DFT results

## LaTiClF6 [Pnma]
r²SCAN results
magnetic moment: 0.00 Bohr magnetons per atom

## BiSbSiO6 [P312]
r²SCAN results
magnetic moment: 0.00 Bohr magnetons per atom

## ScCr5Te9 [P-3]
r²SCAN+rVV10 results
remark: the magnetic order is undecided
magnetic moment: 0.41 Bohr magnetons per atom

## CsY3Sb2Te2 [R-3m]
r²SCAN+rVV10 results
magnetic moment: 0.00 Bohr magnetons per atom

## V7Mn6Fe2 [P2/m]
r²SCAN results
remark: the magnetic order is undecided
magnetic moment: 0.57 Bohr magnetons per atom

## Y3SbTe6 [C2/m]
r²SCAN+rVV10 results
magnetic moment: 0.00 Bohr magnetons per atom

## Hf4N5 [C2/m]
r²SCAN results
magnetic moment: 0.00 Bohr magnetons per atom

## LaYMgTeSe3 [Pnma]
r²SCAN results
magnetic moment: 0.00 Bohr magnetons per atom

## La2Mo3O12 [C2/c]
r²SCAN+U results
magnetic moment: 0.00 Bohr magnetons per atom

## Hg4Zr11N10 [P-3m1]
r²SCAN results
magnetic moment: 0.00 Bohr magnetons per atom

## AuHf8C4PBr7 [Cm]
r²SCAN results
magnetic moment: 0.00 Bohr magnetons per atom

## β″-MgAl3
r²SCAN results
magnetic moment: 0.00 Bohr magnetons per atom